single Sn atom on freestanding 1T-HfS₂ monolayer with one S vacancy in the top S layer, at the site where it settles coming from above | r2SCAN+rVV10 (remark: the spin state depends on the k-mesh) | Hirshfeld moment of Sn 0.01 μB | net spin moment 2 μB